- wurtzite AlN(0001) sandwiched between short-circuited Ru(0001) electrodes, 8 cation planes thick, hcp Ru strained to fit the film, abrupt single-domain model, with 2/3 N added for each outermost cation at its top interface, polarized toward the top interface, planes counted from the interface that the polarization points away from: r2SCAN+rVV10 (remark: not checked against measurements) out-of-plane polar shift between the cation and anion sublattices at cation layer 1 0.56 angstrom, out-of-plane polar shift between the cation and anion sublattices at cation layer 2 0.58 angstrom, out-of-plane polar shift between the cation and anion sublattices at cation layer 3 0.59 angstrom, out-of-plane polar shift between the cation and anion sublattices at cation layer 4 0.58 angstrom, out-of-plane polar shift between the cation and anion sublattices at cation layer 5 0.59 angstrom, out-of-plane polar shift between the cation and anion sublattices at cation layer 6 0.59 angstrom